Simulation summary

formula  system  method  remark  result
Ru at the Σ11 (113)[1-10] symmetric tilt grain boundary in bcc Mo  substituting for Mo 1.5 Å from the boundary plane, one solute atom per 0.99 nm²  DFT-r2SCAN  this method missed its lab check  segregation energy from a substitutional site in bulk Mo (negative if bound) -0.81 eV
Ga at the coincidence-site interface joining Mo(001) to TiN(001)  one solute atom per 0.79 nm², matched at 8:9 surface cells, rotated by 45°, TiN strained by -0.7% and -0.7%  DFT-r2SCAN  not checked against measurements; an idealized interface, with no sites tried inside the TiN  segregation energy from a substitutional site in bulk Mo (negative if bound) (most stable site) -1.64 eV
ruthenium at the coincidence-lattice interface of molybdenum (110) with the nitrogen-terminated (0001) face of WC-type TaN  substituting on the most open Mo site, one solute atom per 1.05 nm², matched at 15:14 surface cells, rotated by 0.4°, TaN strained by 1.4% and -0.7%  DFT-r2SCAN  not checked against measurements; an idealized interface, with no sites tried inside the TaN  segregation energy from a substitutional site in bulk Mo (negative if bound) -0.36 eV